First-principles data

Crystal & Symmetry & System & Method & Remark & Result \\
\hline
Co4 Ga2 Mg1 Ta1 & P4/mmm & +2.25% uniaxial strain along [110], other dimensions held & OFR2 & - & total magnetic moment per atom 0.17 μB per atom \\
Ba5SrTi4O14 & Amm2 & +0.5% uniaxial strain along [001] & rigid-ion Morse (force field) & - & cell volume per atom 14.1 Å³ per atom \\
MnRuRhGa & R3m & at 3 GPa & HSE06 & - & total magnetic moment per atom 0.00 μB per atom \\
C2H6N10O2 & P-1 & - & r²SCAN+D3(BJ) & - & calculated energy gap 3.56 eV \\
Bi1 Br6 Ca1 Cs1 & P-31c & - & HSE06 & doubtful & electron effective mass 2.48 m0 \\
Au1 Cu2 Hf2 In2 Ni1 & P-4m2 & - & r²SCAN & - & formation energy per atom -0.33 eV atom⁻¹ \\
C6H6IP & P21/m & -1.6% uniaxial strain along [010] & optB88-vdW & - & cell volume per atom 12.7 Å³ per atom \\
Mg4ZrAg5 & P4/mmm & - & HSE06 & - & electronic density of states near the Fermi level (within about 0.2 eV) 0.343 states/eV per atom \\
In3 N7 Sc4 & I4/mmm & at 6 GPa & r²SCAN & - & hole effective mass mh* harmonically averaged over directions 0.498 m0; median energy of optical transitions 5.707 eV \\
Fe3 Ru1 Ti4 & I4/mmm & I4/mmm order with 50% unlike pairs & PET-OMat-S (machine-learned potential) & - & cell volume per atom 13.4 Å³ per atom \\
Nb1 Se4 V1 & Pm & on the lattice of NbMoSe4 & r²SCAN+D3(BJ) & - & nearest-neighbor distance averaged over all atoms 2.528 Å; mean bond length between the V site and its 6 nearest neighbours 2.520 Å \\
Ag1 Cu3 & P4/nmm & - & r²SCAN & - & electronic density of states near the Fermi level (within about 0.2 eV) 0.285 states/eV per atom \\
Sc3Ag3Te2Se4 & C2/m & +1.12% shear strain between [001] and [010] & HSEsol & - & calculated lowest direct band-gap energy E_dir 1.751 eV \\
Al1 Cd8 & I4/mmm & - & PBEsol & - & electronic density of states near the Fermi level (within about 0.2 eV) 0.326 states/eV per atom \\
Co1 Cr1 Mn2 & Fm-3m & - & WC & doubtful & total magnetic moment per atom 1.22 μB per atom \\
MgCdAgInS4 & Cm & +5.4% shear strain between [001] and [010] & r²SCAN & - & median energy of optical transitions 6.107 eV; total energy per atom referenced to zero strain 3.571 meV atom⁻¹; shearing stress (τ) 0.874 GPa \\
Ti6CoBi & Pm-3 & at 6 GPa & HSE06 & - & calculated energy gap 0.00 eV \\
Zr3AlN & Cmcm & +1% uniaxial strain along [010] & HSE06 & - & calculated energy gap 0.00 eV \\
BaVSe3 & Pm-3m & - & revTPSS & - & electronic density of states near the Fermi level (within about 0.2 eV) 1.045 states/eV per atom; spin polarization near the Fermi level 78.91 %; maximum site-projected spin moment 1.364 μ_B \\
In3 Pd2 Y1 & P6/mmm & - & HSE06 & - & cell volume per atom 21.2 Å³ per atom \\
Co1 Ru3 W1 & Cm & - & PBEsol & - & electronic density of states near the Fermi level (within about 0.2 eV) 0.985 states/eV per atom \\
Cd1 Ga7 & Fm-3m & - & PBEsol & - & formation energy per atom 0.03 eV atom⁻¹ \\
C2 Si3 & Imma & at 1.5 GPa & r²SCAN & - & cell length a 3.165 Å; b lattice parameter 3.208 Å; lattice parameter c 23.99 Å; density 2.952 g cm⁻³; nearest-neighbor distance averaged over all atoms 1.887 Å; minimum first-shell distance around Si 1.889 Å \\
Pb7 S3 Se3 Te1 & R3m & - & SevenNet-0 (machine-learned potential) & without LO-TO splitting & highest Γ-point phonon frequency 212 1/cm \\